Task: estimate the r2SCAN result for intermetallic Ni₇Ag₂ (P3̄1m, No. 162).
Answer: N(E) within ~0.4 eV of EF 1.101 states/eV per atom, electron spin polarization in an energy window around EF -69.64 % and largest atomic spin magnetic moment 0.705 μB

Q: What does r2SCAN give for Sb_Si in CuAg₂SiS₄ (I4̄, No. 82) (1/4 substitution)?
A: The N(E) within ~0.4 eV of EF is 0.543 states/eV per atom.

Q: What does r²SCAN+D3(BJ) give for Hf₃Se₂Te₄ (P3m1, No. 156) (remark: doubtful)?
A: The N(E) within ~0.4 eV of EF is 0.149 states/eV per atom.

Task: estimate the AM05 result for intermetallic Ag₂In₂GaSn₃ (C222, No. 21).
Answer: N(E) within ~0.4 eV of EF 0.374 states/eV per atom

Task: estimate the rVV10 result for Ti_Pd⁰ (site 3 of 3) in Pd₃Ti₂Te₈Se₂ (P3m1, No. 156) (45 atoms/cell).
Answer: N(E) within ~0.4 eV of EF 0.645 states/eV per atom

Task: estimate the rVV10 result for Sc_Sr (site 3 of 4) in ordered Sr₀.₇Ca₀.₃ (C2/m, No. 12) (14.3% Sc-doped).
Answer: N(E) within ~0.4 eV of EF 1.566 states/eV per atom

Q: What does r2SCAN give for Ti3Cu2Al (P4/mmm)?
A: The N(E) within ~0.4 eV of EF is 0.999 states/eV per atom.

Q: What does vdW-DF3-opt2 give for intermetallic Nb₂W₈Mo (C2/m, No. 12)?
A: The N(E) within ~0.4 eV of EF is 0.440 states/eV per atom.

Q: What does TM give for Cr_Ti (next to 10 Pd and 4 Ti) in intermetallic Ti₃Pd₅ (P4/mmm, No. 123) (1/12 substitution)?
A: The N(E) within ~0.4 eV of EF is 0.770 states/eV per atom, the electron spin polarization in an energy window around EF is -1.76 % and the largest atomic spin magnetic moment is 2.951 μB.

Task: estimate the HSE06 result for WMo2Ga (P42/mmc).
Answer: N(E) within ~0.4 eV of EF 0.356 states/eV per atom, shear modulus (VRH average) 139.8 GPa, VRH Young's modulus 356.4 GPa, elastic stiffness coefficient c11 501.1 GPa, elastic stiffness coefficient c12 151.9 GPa and elastic stiffness coefficient c13 134.8 GPa

Q: What does LDA give for Mg5Ag6Al (C2/m)?
A: The N(E) within ~0.4 eV of EF is 0.260 states/eV per atom.

Q: What does LDA give for P substituting for Te (site 1 of 2) in Sn5Te6 (C2/m) (1 in 18)?
A: The N(E) within ~0.4 eV of EF is 0.511 states/eV per atom.

Task: estimate the HSE06 result for Heᵢ⁰ in intermetallic WCr₄Al (F4̄3m, No. 216) (24 atoms/cell).
Answer: N(E) within ~0.4 eV of EF 0.409 states/eV per atom

Q: What does r2SCAN give for Cd_Cu (site 1 of 2) in intermetallic AuCu₃ (I4/mmm, No. 139) (1/24 substitution)?
A: The N(E) within ~0.4 eV of EF is 0.284 states/eV per atom.

Q: What does vdW-DF-C09 give for Vac_Ir⁰ (site 1 of 3) in lanthanum iridium zinc germanide (La₂Ir₄ZnGe₃) (P4̄m2, No. 115) (30 atoms/cell)?
A: The N(E) within ~0.4 eV of EF is 0.569 states/eV per atom.

Task: estimate the rVV10 result for Vac_Sn⁰ (site 3 of 3) in PtSn₃S₅Te₃ (Cm, No. 8) (24 atoms/cell).
Answer: N(E) within ~0.4 eV of EF 0.269 states/eV per atom

Task: estimate the HSE06 result for Zn_Al in tantalum molybdenum aluminum nitride (Ta₂MoAlN₂) (P4/nmm, No. 129) (1/8 substitution).
Answer: N(E) within ~0.4 eV of EF 0.222 states/eV per atom

Task: estimate the HSEsol result for Cd_Mg in intermetallic MgPt₂Ga (I4/mmm, No. 139) (1/8 substitution).
Answer: N(E) within ~0.4 eV of EF 0.192 states/eV per atom

Task: estimate the r²SCAN+SOC result for Bi_Hf (15-fold site) in hafnium aluminum nitride (Hf₃AlN) (Cmcm, No. 63) (1/18 substitution).
Answer: N(E) within ~0.4 eV of EF 0.470 states/eV per atom

Task: estimate the LDA result for Pt_Cu in intermetallic Cu₃Sn (P6₃/mmc, No. 194) (16.7% Pt-doped).
Answer: N(E) within ~0.4 eV of EF 0.349 states/eV per atom

Q: What does r2SCAN give for a neutral H interstitial in Hf6ZrN7 (C2/m) (42-atom cell)?
A: The N(E) within ~0.4 eV of EF is 0.290 states/eV per atom.

Task: estimate the r²SCAN+rVV10 result for a neutral Ga-on-Sn antisite in La5Ga2Sn (I4/mcm) (32-atom cell).
Answer: N(E) within ~0.4 eV of EF 0.983 states/eV per atom

Q: What does HSE06 give for intermetallic Ru₅Rh₂Al₇ (P2/m, No. 10)?
A: The N(E) within ~0.4 eV of EF is 0.386 states/eV per atom.

Q: What does optB86b-vdW give for Te substituting for As in BiAsSe (Pnma) (1 in 8)?
A: The N(E) within ~0.4 eV of EF is 0.204 states/eV per atom.